DFT results

| formula | system | functional | remark | result |
|---|---|---|---|---|
| Ga-Zn-O in the amorphous phase (Ga:Zn at. ratio 1:1) | O atom (bonded to 2 Ga and 1 Zn; 2.93 Å from the defect) at an O vacancy (charge 0; the missing O was bonded to 2 Ga and 1 Zn; nearest metals Ga at 1.2 Å, Ga at 1.7 Å, Zn at 2.7 Å, Ga at 3.1 Å and Zn at 3.3 Å) | DFT-r2SCAN | such values missed their lab check; a learned potential made the glass; the sign means little, as η is near 1 | ¹⁷O quadrupole coupling constant (C_Q) -4.56 MHz; asymmetry ηQ of the quadrupole coupling tensor 0.96 |
| In-Ga-O in the amorphous phase (In:Ga at. ratio 2:1) | O atom (bonded to 3 In and 1 Ga; 2.75 Å from the defect) at an O vacancy (charge +2; the missing O was bonded to 2 In and 1 Ga; nearest metals Ga at 2.0 Å, In at 2.3 Å, In at 2.5 Å, Ga at 2.7 Å and In at 3.0 Å) | DFT-r2SCAN | such values missed their lab check; a learned potential made the glass; the sign means little, as η is near 1 | ¹⁷O quadrupole coupling constant (C_Q) 2.61 MHz; asymmetry ηQ of the quadrupole coupling tensor 0.96 |
| amorphous indium gallium zinc oxide with an atomic ratio of In:Ga:Zn = 2:3:1 | O atom (bonded to 1 In, 1 Ga and 2 Zn at 1.87 to 2.38 Å), undefected host, quenched structure no. 4 | HSE06 on r2SCAN geometries | such values missed their lab check; a learned potential made the glass | ¹⁷O quadrupole coupling constant (C_Q) -2.79 MHz |
| amorphous indium gallium zinc oxide with an atomic ratio of In:Ga:Zn = 1:2:1 | O atom (bonded to 2 In and 2 Zn; 3.44 Å from the defect) at interstitial H (charge -1; as H on metal; nearest metals In at 1.7 Å, Ga at 2.5 Å, Ga at 3.1 Å, Ga at 3.1 Å and In at 3.2 Å) | LAK on r2SCAN geometries | such values missed their lab check; a learned potential made the glass; usually not the lowest form at this charge | ¹⁷O quadrupole coupling constant (C_Q) 1.59 MHz |
| In-Ga-O in the amorphous phase (In:Ga at. ratio 1:5) | O atom (bonded to 3 Ga; 2.23 Å from the defect) at an O vacancy holding one H (charge +1; as H on metal; the missing O was bonded to 1 In and 2 Ga; nearest metals Ga at 1.7 Å, In at 2.1 Å, Ga at 2.3 Å, Ga at 3.2 Å and Ga at 3.4 Å) | LAK on r2SCAN geometries | such values missed their lab check; a learned potential made the glass | ¹⁷O quadrupole coupling constant (C_Q) 5.22 MHz |
| amorphous In-Ga oxide (In:Ga = 1:2) | O atom (bonded to 2 In and 1 Ga; 2.90 Å from the defect) at an O vacancy (charge 0; the missing O was bonded to 2 In and 1 Ga; nearest metals Ga at 1.5 Å, In at 1.8 Å, In at 2.3 Å, Ga at 3.4 Å and Ga at 3.4 Å) | HSE06 on r2SCAN geometries | such values missed their lab check; a learned potential made the glass | ¹⁷O quadrupole coupling constant (C_Q) 5.29 MHz |
| amorphous indium gallium zinc oxide with an atomic ratio of In:Ga:Zn = 5:1:6 | O atom (bonded to 2 In and 2 Zn; 3.53 Å from the defect) at an O vacancy (charge +2; the missing O was bonded to 1 In and 2 Zn; nearest metals In at 2.2 Å, Zn at 2.7 Å, Zn at 2.8 Å, Zn at 2.8 Å and Zn at 3.0 Å) | LAK on r2SCAN geometries | such values missed their lab check; a learned potential made the glass; includes a lasting rearrangement of the glass | ¹⁷O quadrupole coupling constant (C_Q) 2.71 MHz |
| amorphous In-Ga-Zn oxide (In:Ga:Zn = 1:4:1) | O atom (bonded to 1 In and 2 Ga at 1.83 to 2.13 Å), defect-free, quenched sample 5 | HSE06 on r2SCAN geometries | such values missed their lab check; a learned potential made the glass | ¹⁷O quadrupole coupling constant (C_Q) 6.66 MHz |
| amorphous indium gallium zinc oxide with an atomic ratio of In:Ga:Zn = 10:1:1 | O atom (bonded to 3 In at 2.07 to 2.12 Å) (the lower in coupling of 2 such), undefected host, quenched structure no. 6 | DFT-r2SCAN | such values missed their lab check; a learned potential made the glass; the sign means little, as η is near 1 | ¹⁷O quadrupole coupling constant (C_Q) -4.93 MHz; asymmetry ηQ of the quadrupole coupling tensor 0.93 |
| amorphous In-Ga-Zn oxide (In:Ga:Zn = 1:1:2) | O atom (bonded to 2 Ga and 1 Zn; 3.88 Å from the defect) at interstitial H (charge -1; as a hydroxyl; nearest metals Zn at 2.4 Å, Zn at 2.5 Å, Zn at 2.5 Å, Ga at 2.5 Å and Zn at 2.9 Å) | LAK on r2SCAN geometries | such values missed their lab check; a learned potential made the glass; it may ionize in a larger cell; metals trap two of the electrons, and in HSE06 such forms are almost never as stable as charge +1 | ¹⁷O quadrupole coupling constant (C_Q) 4.97 MHz |
| Ga-Zn-O in the amorphous phase (Ga:Zn at. ratio 2:1) | O atom (bonded to 2 Ga and 2 Zn; 2.74 Å from the defect) at interstitial H (charge +1; as a hydroxyl; nearest metals Ga at 2.5 Å, Ga at 2.6 Å, Ga at 2.7 Å, Zn at 2.9 Å and Ga at 2.9 Å) | LAK on r2SCAN geometries | such values missed their lab check; a learned potential made the glass; includes a lasting rearrangement of the glass | ¹⁷O quadrupole coupling constant (C_Q) -4.27 MHz |
| amorphous indium gallium zinc oxide with an atomic ratio of In:Ga:Zn = 3:1:1 | O atom (bonded to 1 In, 1 Ga and 1 Zn; 2.82 Å from the defect) at an O vacancy with one H 3.4 Å away (charge -1; as H on metal; the missing O was bonded to 2 In, 1 Ga and 1 Zn; the metals nearest to the vacant site are In at 1.9 Å, In at 1.9 Å, In at 2.5 Å, Zn at 2.5 Å and Ga at 3.3 Å) | LAK on r2SCAN geometries | such values missed their lab check; a learned potential made the glass; metals trap two of the electrons, and in HSE06 such forms are almost never as stable as charge +1 | ¹⁷O quadrupole coupling constant (C_Q) 3.85 MHz |
| Ga-Zn-O in the amorphous phase (Ga:Zn at. ratio 1:5) | O atom (bonded to 1 Ga and 3 Zn; 2.83 Å from the defect) at an O vacancy (charge +2; the missing O was bonded to 2 Ga and 1 Zn; nearest metals Zn at 2.3 Å, Ga at 2.9 Å, Ga at 2.9 Å, Zn at 3.0 Å and Zn at 3.2 Å) | HSE06 on r2SCAN geometries | such values missed their lab check; a learned potential made the glass; includes a lasting rearrangement of the glass | ¹⁷O quadrupole coupling constant (C_Q) 3.99 MHz |
| amorphous indium gallium zinc oxide with an atomic ratio of In:Ga:Zn = 3:2:1 | O atom (bonded to 3 In; to 4 In without the defect; 3.14 Å from the defect) at interstitial H (charge -1; as a hydroxyl; nearest metals Ga at 2.5 Å, Ga at 2.6 Å, Ga at 2.6 Å, In at 2.8 Å and In at 2.8 Å) | LAK on r2SCAN geometries | such values missed their lab check; a learned potential made the glass; it may ionize in a larger cell; metals trap two of the electrons, and in HSE06 such forms are almost never as stable as charge +1; includes a lasting rearrangement of the glass | ¹⁷O quadrupole coupling constant (C_Q) 3.35 MHz |
| Ga-Zn-O in the amorphous phase (Ga:Zn at. ratio 5:1) | O atom (bonded to 3 Ga at 1.83 to 1.95 Å) (the highest in coupling of 3 such), undefected host, quenched structure no. 4 | HSE06 on r2SCAN geometries | such values missed their lab check; a learned potential made the glass | ¹⁷O quadrupole coupling constant (C_Q) 5.59 MHz |
| amorphous Ga2O3 | O atom (bonded to 3 Ga; 3.60 Å from the defect) at interstitial H (charge -1; as a hydroxyl; nearest metals Ga at 2.3 Å, Ga at 2.5 Å, Ga at 2.7 Å, Ga at 2.8 Å and Ga at 3.0 Å) | HSE06 on r2SCAN geometries | such values missed their lab check; a learned potential made the glass; metals trap two of the electrons; includes a lasting rearrangement of the glass | ¹⁷O quadrupole coupling constant (C_Q) 5.37 MHz |
| a-InGaZnO₄ (cooling rate 3 K/ps) | O atom (bonded to 1 In, 1 Ga and 2 Zn at 1.80 to 2.16 Å), undefected host, quenched structure no. 6 | DFT-r2SCAN | such values missed their lab check; a learned potential made the glass | ¹⁷O quadrupole coupling constant (C_Q) -2.28 MHz; asymmetry ηQ of the quadrupole coupling tensor 0.73 |
| In-Ga-O in the amorphous phase (In:Ga at. ratio 3:1) | O atom (bonded to 1 In and 2 Ga; 3.09 Å from the defect) at an O vacancy holding one H (charge -1; as H on metal; the missing O was bonded to 4 In; nearest metals In at 1.7 Å, In at 2.3 Å, In at 2.4 Å, In at 2.7 Å and In at 3.2 Å) | HSE06 on r2SCAN geometries | such values missed their lab check; a learned potential made the glass; it may ionize in a larger cell; metals trap two of the electrons, and in HSE06 such forms are almost never as stable as charge +1 | ¹⁷O quadrupole coupling constant (C_Q) 5.21 MHz |
| In-Zn-O in the amorphous phase (In:Zn at. ratio 2:1) | O atom (bonded to 3 In; to 3 In and 1 Zn without the defect; 3.72 Å from the defect) at an O vacancy (charge +2; the missing O was bonded to 3 In; nearest metals In at 2.3 Å, In at 2.3 Å, In at 2.4 Å, Zn at 3.1 Å and In at 3.6 Å) | HSE06 on r2SCAN geometries | such values missed their lab check; a learned potential made the glass | ¹⁷O quadrupole coupling constant (C_Q) 5.35 MHz |
| amorphous indium gallium zinc oxide with an atomic ratio of In:Ga:Zn = 4:1:1 | O atom (bonded to 3 In and 1 Ga; 2.39 Å from the defect) at interstitial H (charge -1; as a hydroxyl; nearest metals In at 2.6 Å, In at 2.7 Å, In at 2.8 Å, Zn at 3.2 Å and In at 3.2 Å) | LAK on r2SCAN geometries | such values missed their lab check; a learned potential made the glass; it may ionize in a larger cell; metals trap two of the electrons, and in HSE06 such forms are almost never as stable as charge +1 | ¹⁷O quadrupole coupling constant (C_Q) -4.77 MHz |
| amorphous indium gallium zinc oxide with an atomic ratio of In:Ga:Zn = 2:1:1 | O atom (bonded to 2 In and 2 Zn; 3.37 Å from the defect) at interstitial H (charge +1; as a hydroxyl; nearest metals Zn at 2.5 Å, In at 2.6 Å, Zn at 2.7 Å, Ga at 2.9 Å and Zn at 2.9 Å) | LAK on r2SCAN geometries | such values missed their lab check; a learned potential made the glass; includes a lasting rearrangement of the glass | ¹⁷O quadrupole coupling constant (C_Q) -1.81 MHz |
| amorphous In-Zn oxide (In:Zn = 5:1) | O atom (bonded to 3 In; to 4 In without the defect; 2.94 Å from the defect) at an O vacancy with one H 3.4 Å away (charge -1; as H on metal; the missing O was bonded to 3 In and 1 Zn; the metals nearest to the vacant site are In at 1.7 Å, In at 2.0 Å, In at 2.4 Å, In at 2.5 Å and Zn at 3.7 Å) | HSE06 on r2SCAN geometries | such values missed their lab check; a learned potential made the glass; the structure isn't a minimum in HSE06; it may ionize in a larger cell; metals trap two of the electrons, and in HSE06 such forms are almost never as stable as charge +1 | ¹⁷O quadrupole coupling constant (C_Q) 4.14 MHz |
| Ga-Zn-O in the amorphous phase (Ga:Zn at. ratio 1:2) | O atom (bonded to 4 Zn at 1.89 to 1.97 Å), undefected host, quenched structure no. 6 | HSE06 on r2SCAN geometries | such values missed their lab check; a learned potential made the glass | ¹⁷O quadrupole coupling constant (C_Q) -1.83 MHz |
| In-Zn-O in the amorphous phase (In:Zn at. ratio 1:5) | O atom (bonded to 4 Zn at 1.92 to 2.12 Å), undefected host, quenched structure no. 6 | DFT-r2SCAN | such values missed their lab check; a learned potential made the glass; the sign means little, as η is near 1 | ¹⁷O quadrupole coupling constant (C_Q) -2.07 MHz; asymmetry ηQ of the quadrupole coupling tensor 0.97 |
| amorphous In-Zn oxide (In:Zn = 1:3) | O atom (bonded to 4 Zn; 3.51 Å from the defect) at an O vacancy holding one H (charge -1; as H on metal; the missing O was bonded to 1 In and 3 Zn; nearest metals In at 1.5 Å, Zn at 1.8 Å, Zn at 1.9 Å, Zn at 2.2 Å and In at 3.3 Å) | LAK on r2SCAN geometries | such values missed their lab check; a learned potential made the glass; it may ionize in a larger cell; metals trap two of the electrons, and in HSE06 such forms are almost never as stable as charge +1 | ¹⁷O quadrupole coupling constant (C_Q) 1.20 MHz |
| In-Zn-O in the amorphous phase (In:Zn at. ratio 1:1) | O atom (bonded to 3 In and 1 Zn; 3.37 Å from the defect) at an O vacancy holding one H (charge +1; as H on metal; the missing O was bonded to 2 In and 2 Zn; nearest metals Zn at 1.9 Å, In at 2.1 Å, Zn at 2.6 Å, In at 3.0 Å and In at 3.6 Å) | HSE06 on r2SCAN geometries | such values missed their lab check; a learned potential made the glass | ¹⁷O quadrupole coupling constant (C_Q) -2.41 MHz |
| amorphous indium gallium zinc oxide with an atomic ratio of In:Ga:Zn = 2:1:3 | O atom (bonded to 1 In, 1 Ga and 2 Zn; 3.15 Å from the defect) at an O vacancy (charge +2; the missing O was bonded to 3 In and 1 Zn; nearest metals In at 2.2 Å, Zn at 2.4 Å, In at 2.4 Å, In at 2.5 Å and Zn at 2.8 Å) | LAK on r2SCAN geometries | such values missed their lab check; a learned potential made the glass | ¹⁷O quadrupole coupling constant (C_Q) 2.91 MHz |